Simulation summary

| Crystal | Space group | System | Theory | Remark | Defect formation energy E<sub>form</sub> of a closely spaced antisite pair [eV] |
|---|---|---|---|---|---|
| Ba<sub>4</sub>La<sub>2</sub>O<sub>12</sub>RuSb | C2/m, No. 12 | interchange of one Ru atom and one Sb atom, charge: 0 | r2SCAN | - | 0.02 |
| RhV | Cmmm, No. 65 | interchange of one Rh atom and one V atom, charge: 0 | r2SCAN | - | 1.62 |
| lammerite (copper(II) orthoarsenate) | P2<sub>1</sub>/c, No. 14 | interchange of one As atom and one Cu atom, charge: 0 | r2SCAN | ends as another defect, in which an exchanged atom lies far from the site that it was given | 4.06 |
| double perovskite NiO<sub>6</sub>Sr<sub>2</sub>Te | C2/m, No. 12 | interchange of one Ni atom and one Sr atom, charge: 0 | r²SCAN+U | ends as another defect, in which an exchanged atom lies far from the site that it was given | 3.54 |
| BCNd<sub>2</sub> | C2/m, No. 12 | interchange of one B atom and one Nd atom, charge: 0 | r²SCAN+rVV10 | ends as another defect, in which an exchanged atom lies far from the site that it was given | 5.53 |
| PbSb2O6-type calcium metaantimonate | P-31m, No. 162 | interchange of one Ca atom and one Sb atom, charge: 0 | r2SCAN | - | 6.63 |
| L12 Pt<sub>3</sub>Sn | Pm-3m, No. 221 | interchange of one Pt atom and one Sn atom, charge: 0 | r2SCAN | - | 2.12 |
| Cu<sub>2</sub>NbPd<sub>9</sub> | P4/mmm, No. 123 | interchange of one Cu atom and one Nb atom, charge: 0 | r2SCAN | - | -0.27 |
| half-Heusler BiMgNi | - | interchange of one Bi atom and one Mg atom, charge: 0 | r2SCAN | - | 1.85 |
| B<sub>6</sub>O<sub>18</sub>RhSr<sub>6</sub>Y | R-3, No. 148 | interchange of one Sr atom and one Y atom, charge: 0 | r2SCAN | - | 0.79 |
| O<sub>12</sub>TaY<sub>6</sub> | R-3, No. 148 | interchange of one Ta atom and one Y atom, charge: 0 | r2SCAN | - | 1.17 |
| Ag<sub>2</sub>GeHgS<sub>4</sub> | I-42m, No. 121 | interchange of one Ag atom and one Hg atom, charge: 0 | r2SCAN | - | 0.17 |
| NaMgAs | P4/nmm | Mg and Na on each other's sites, charge: 0 | r2SCAN | - | 1.54 |
| Rh<sub>4</sub>Sn<sub>13</sub>Sr<sub>3</sub> | Pm-3n, No. 223 | interchange of one Sn atom and one Sr atom, charge: 0 | r2SCAN | - | 1.00 |
| Ba2NiWO6 | Fm-3m | Ni and W on each other's sites, charge: 0 | r²SCAN+U | - | 4.09 |
| Ag<sub>3</sub>CuIn<sub>4</sub>Te<sub>8</sub> | P-4, No. 81 | interchange of one Ag atom and one Cu atom, charge: 0 | r²SCAN+rVV10 | - | -0.06 |
| BiF<sub>2</sub>O<sub>2</sub>Y | P-4m2, No. 115 | interchange of one Bi atom and one Y atom, charge: 0 | r2SCAN | - | 0.12 |
| B2 AlSc | Pm-3m, No. 221 | interchange of one Al atom and one Sc atom, charge: 0 | r2SCAN | - | 1.53 |
| Ba<sub>3</sub>OSb<sub>2</sub> | Pbam, No. 55 | interchange of one Ba atom and one Sb atom, charge: 0 | r²SCAN+rVV10 | - | 4.07 |
| Ba<sub>2</sub>Bi<sub>2</sub>O<sub>5</sub> | P2<sub>1</sub>/c, No. 14 | interchange of one Ba atom and one Bi atom, charge: 0 | r2SCAN | - | 1.43 |
| Ca4Ru2O9 | P21/c | Ca and Ru on each other's sites, charge: 0 | r2SCAN | - | 2.74 |
| CrVO4-type TiPO4 | Cmcm | O and P on each other's sites, charge: 0 | r²SCAN+U | ends as another defect, in which an exchanged atom lies far from the site that it was given | 11.10 |
| chalcopyrite magnesium silicon arsenide | - | interchange of one Mg atom and one Si atom, charge: 0 | r2SCAN | - | 1.73 |
| MgPdY | P-62m, No. 189 | interchange of one Mg atom and one Y atom, charge: 0 | r2SCAN | - | 0.78 |